[r2SCAN with spin–orbit coupling] PrBi₂O₄I (P4/mmm), n-type carriers: Seebeck coefficient at 300 K (doping 1e+18 per cm³) = -335 μV/K, Seebeck coefficient at 300 K (doping 1e+19 per cm³) = -154 μV/K, Seebeck coefficient at 300 K (doping 1e+20 per cm³) = -44 μV/K
[HSE06 with spin–orbit coupling] La₂Te₂S (Cmc2₁), n-type carriers: Seebeck coefficient at 300 K (doping 1e+18 per cm³) = -414 μV/K, Seebeck coefficient at 300 K (doping 1e+19 per cm³) = -222 μV/K, Seebeck coefficient at 300 K (doping 1e+20 per cm³) = -77 μV/K, Seebeck coefficient at 300 K (doping 1e+21 per cm³) = -10 μV/K
[r2SCAN with spin–orbit coupling] RbBa₄Sb₃O (I4/mcm), n-type carriers (remark: The undoped crystal's own electrons and holes change the coefficient by 10 μV/K or more up to 10¹⁸ per cm³ at 900 K, and the second set's often at heavier doping and lower temperature too. Those values hang on the gap, and on giving electrons and holes the same relaxation time. r2SCAN usually makes a gap too narrow. HSE06 gives these bands a gap of 1.51 eV): Seebeck coefficient at 300 K (doping 1e+18 per cm³) = -708 μV/K, Seebeck coefficient at 300 K (doping 1e+19 per cm³) = -510 μV/K, Seebeck coefficient at 300 K (doping 1e+20 per cm³) = -311 μV/K, Seebeck coefficient at 300 K (doping 1e+21 per cm³) = -106 μV/K
[HSE06 with spin–orbit coupling] LiBaSb (P6₃/mmc), n-type carriers: Seebeck coefficient at 300 K (doping 1e+18 per cm³) = -500 μV/K, Seebeck coefficient at 300 K (doping 1e+19 per cm³) = -305 μV/K, Seebeck coefficient at 300 K (doping 1e+20 per cm³) = -130 μV/K, Seebeck coefficient at 300 K (doping 1e+21 per cm³) = -42 μV/K
[HSE06 with spin–orbit coupling] Bi2(SO4)3 (C2/c), holes: Seebeck coefficient at 300 K (doping 1e+18 per cm³) = 735 μV/K, Seebeck coefficient at 300 K (doping 1e+19 per cm³) = 536 μV/K, Seebeck coefficient at 300 K (doping 1e+20 per cm³) = 339 μV/K, Seebeck coefficient at 300 K (doping 1e+21 per cm³) = 143 μV/K
[r2SCAN with spin–orbit coupling] Al(TeO3)F (P21/c), holes: Seebeck coefficient at 300 K (doping 1e+18 per cm³) = 639 μV/K, Seebeck coefficient at 300 K (doping 1e+19 per cm³) = 442 μV/K, Seebeck coefficient at 300 K (doping 1e+20 per cm³) = 248 μV/K, Seebeck coefficient at 300 K (doping 1e+21 per cm³) = 84 μV/K
[r2SCAN with spin–orbit coupling] high-temperature BaGeO₃, n-type carriers: Seebeck coefficient at 300 K (doping 1e+18 per cm³) = -385 μV/K, Seebeck coefficient at 300 K (doping 1e+19 per cm³) = -196 μV/K, Seebeck coefficient at 300 K (doping 1e+20 per cm³) = -60 μV/K
[HSE06 with spin–orbit coupling] Zn(AsF6)2 (P-1), holes (remark: The holes are so heavy that they may hop rather than move in bands, which the calculation assumes): Seebeck coefficient at 300 K (doping 1e+18 per cm³) = 804 μV/K, Seebeck coefficient at 300 K (doping 1e+19 per cm³) = 606 μV/K, Seebeck coefficient at 300 K (doping 1e+20 per cm³) = 407 μV/K, Seebeck coefficient at 300 K (doping 1e+21 per cm³) = 209 μV/K
[HSE06 with spin–orbit coupling] As2Se2S (R-3m), holes: Seebeck coefficient at 300 K (doping 1e+18 per cm³) = 511 μV/K, Seebeck coefficient at 300 K (doping 1e+19 per cm³) = 325 μV/K, Seebeck coefficient at 300 K (doping 1e+20 per cm³) = 178 μV/K, Seebeck coefficient at 300 K (doping 1e+21 per cm³) = 56 μV/K
[r2SCAN with spin–orbit coupling] BaBiO2Cl (Cmcm), electrons: Seebeck coefficient at 300 K (doping 1e+18 per cm³) = -604 μV/K, Seebeck coefficient at 300 K (doping 1e+19 per cm³) = -407 μV/K, Seebeck coefficient at 300 K (doping 1e+20 per cm³) = -215 μV/K, Seebeck coefficient at 300 K (doping 1e+21 per cm³) = -61 μV/K
[r2SCAN with spin–orbit coupling] BiSb₃Te₃S₃ (Cm), n-type carriers (remark: The undoped crystal's own electrons and holes change the coefficient by 10 μV/K or more up to 10¹⁹ per cm³ at 600 K and up to 10¹⁹ at 900 K, and the second set's often at heavier doping and lower temperature too. Those values hang on the gap, and on giving electrons and holes the same relaxation time. r2SCAN usually makes a gap too narrow. HSE06 gives these bands a gap of 0.27 eV): Seebeck coefficient at 300 K (doping 1e+18 per cm³) = -240 μV/K, Seebeck coefficient at 300 K (doping 1e+19 per cm³) = -113 μV/K, Seebeck coefficient at 300 K (doping 1e+20 per cm³) = -49 μV/K
[r2SCAN with spin–orbit coupling] CuInSeS (I2₁2₁2₁), positive charge carriers (holes) (remark: The undoped crystal's own electrons and holes change the coefficient by 10 μV/K or more up to 10¹⁸ per cm³ at 300 K, up to 10¹⁹ at 600 K and up to 10²⁰ at 900 K, and the second set's often at heavier doping and lower temperature too. Those values, of which some even have their sign reversed, hang on the gap, and on giving electrons and holes the same relaxation time. r2SCAN usually makes a gap too narrow. HSE06 gives these bands a gap of 0.97 eV): Seebeck coefficient at 300 K (doping 1e+18 per cm³) = 474 μV/K, Seebeck coefficient at 300 K (doping 1e+19 per cm³) = 381 μV/K, Seebeck coefficient at 300 K (doping 1e+20 per cm³) = 208 μV/K, Seebeck coefficient at 300 K (doping 1e+21 per cm³) = 74 μV/K
[r2SCAN with spin–orbit coupling] La2MgZnS5 (Cmc21), holes: Seebeck coefficient at 300 K (doping 1e+18 per cm³) = 484 μV/K, Seebeck coefficient at 300 K (doping 1e+19 per cm³) = 291 μV/K, Seebeck coefficient at 300 K (doping 1e+20 per cm³) = 143 μV/K, Seebeck coefficient at 300 K (doping 1e+21 per cm³) = 51 μV/K
[r2SCAN with spin–orbit coupling] MgGaAlTe4 (I-4), electrons: Seebeck coefficient at 300 K (doping 1e+18 per cm³) = -366 μV/K, Seebeck coefficient at 300 K (doping 1e+19 per cm³) = -180 μV/K, Seebeck coefficient at 300 K (doping 1e+20 per cm³) = -55 μV/K
[HSE] Ca₃Ge₂As₄ (P2₁/c), positive charge carriers (holes): Seebeck coefficient at 300 K (doping 1e+18 per cm³) = 417 μV/K, Seebeck coefficient at 300 K (doping 1e+19 per cm³) = 225 μV/K, Seebeck coefficient at 300 K (doping 1e+20 per cm³) = 74 μV/K, Seebeck coefficient at 300 K (doping 1e+21 per cm³) = 43 μV/K
[r2SCAN with spin–orbit coupling] ThOS (P4/nmm), holes: Seebeck coefficient at 300 K (doping 1e+18 per cm³) = 498 μV/K, Seebeck coefficient at 300 K (doping 1e+19 per cm³) = 304 μV/K, Seebeck coefficient at 300 K (doping 1e+20 per cm³) = 131 μV/K, Seebeck coefficient at 300 K (doping 1e+21 per cm³) = 36 μV/K
[HSE06 with spin–orbit coupling] rocksalt SrS (Fm3̄m), n-type carriers: Seebeck coefficient at 300 K (doping 1e+18 per cm³) = -494 μV/K, Seebeck coefficient at 300 K (doping 1e+19 per cm³) = -298 μV/K, Seebeck coefficient at 300 K (doping 1e+20 per cm³) = -123 μV/K, Seebeck coefficient at 300 K (doping 1e+21 per cm³) = -31 μV/K
[r2SCAN with spin–orbit coupling] BiInO₄ (P2/c), positive charge carriers (holes) (remark: The undoped crystal's own electrons and holes change the coefficient by 10 μV/K or more up to 10¹⁹ per cm³ at 300 K, up to 10²⁰ at 600 K and up to 10²¹ at 900 K, and the second set's often at heavier doping and lower temperature too. Those values, of which some even have their sign reversed, hang on the gap, and on giving electrons and holes the same relaxation time. r2SCAN usually makes a gap too narrow. HSE06 gives these bands a gap of 1.16 eV): Seebeck coefficient at 300 K (doping 1e+18 per cm³) = 105 μV/K, Seebeck coefficient at 300 K (doping 1e+19 per cm³) = 574 μV/K, Seebeck coefficient at 300 K (doping 1e+20 per cm³) = 393 μV/K, Seebeck coefficient at 300 K (doping 1e+21 per cm³) = 203 μV/K
[r2SCAN with spin–orbit coupling] Sr₂ZnSbP (Cmc2₁), n-type carriers (remark: The undoped crystal's own electrons and holes change the coefficient by 10 μV/K or more up to 10¹⁹ per cm³ at 600 K and up to 10¹⁹ at 900 K, and the second set's often at heavier doping and lower temperature too. Those values, of which some even have their sign reversed, hang on the gap, and on giving electrons and holes the same relaxation time. r2SCAN usually makes a gap too narrow. HSE06 gives these bands a gap of 0.62 eV): Seebeck coefficient at 300 K (doping 1e+18 per cm³) = -497 μV/K, Seebeck coefficient at 300 K (doping 1e+19 per cm³) = -301 μV/K, Seebeck coefficient at 300 K (doping 1e+20 per cm³) = -115 μV/K, Seebeck coefficient at 300 K (doping 1e+21 per cm³) = -16 μV/K
[HSE06 with spin–orbit coupling] AgGaSeS (I212121), electrons: Seebeck coefficient at 300 K (doping 1e+18 per cm³) = -260 μV/K, Seebeck coefficient at 300 K (doping 1e+19 per cm³) = -98 μV/K, Seebeck coefficient at 300 K (doping 1e+20 per cm³) = -26 μV/K
[r2SCAN with spin–orbit coupling] KYHP₃O₁₀ (P1̄), positive charge carriers (holes) (remark: The holes are so heavy that they may hop rather than move in bands, which the calculation assumes): Seebeck coefficient at 300 K (doping 1e+18 per cm³) = 687 μV/K, Seebeck coefficient at 300 K (doping 1e+19 per cm³) = 488 μV/K, Seebeck coefficient at 300 K (doping 1e+20 per cm³) = 292 μV/K, Seebeck coefficient at 300 K (doping 1e+21 per cm³) = 102 μV/K
[r2SCAN with spin–orbit coupling] MgZr₂O₅ (Cmcm), n-type carriers: Seebeck coefficient at 300 K (doping 1e+18 per cm³) = -591 μV/K, Seebeck coefficient at 300 K (doping 1e+19 per cm³) = -394 μV/K, Seebeck coefficient at 300 K (doping 1e+20 per cm³) = -204 μV/K, Seebeck coefficient at 300 K (doping 1e+21 per cm³) = -64 μV/K
[r2SCAN with spin–orbit coupling] Rb2CuTaS4 (Fddd), holes: Seebeck coefficient at 300 K (doping 1e+18 per cm³) = 722 μV/K, Seebeck coefficient at 300 K (doping 1e+19 per cm³) = 523 μV/K, Seebeck coefficient at 300 K (doping 1e+20 per cm³) = 326 μV/K, Seebeck coefficient at 300 K (doping 1e+21 per cm³) = 135 μV/K
[HSE06 with spin–orbit coupling] shannonite (Pb₂O(CO₃)), n-type carriers: Seebeck coefficient at 300 K (doping 1e+18 per cm³) = -587 μV/K, Seebeck coefficient at 300 K (doping 1e+19 per cm³) = -390 μV/K, Seebeck coefficient at 300 K (doping 1e+20 per cm³) = -208 μV/K, Seebeck coefficient at 300 K (doping 1e+21 per cm³) = -78 μV/K